When a Se vacancy with added 2 H near the interface of amorphous Al2O3 on monolayer WSe2 (1.6 Å into the monolayer WSe2 from interface 1) is calculated with HSE06+D3(BJ) (remark: one site in one model; this method missed its lab check), the isotropic 183W hyperfine parameter at the most spin-polarized atom in charge state +1 is -2.0 MHz.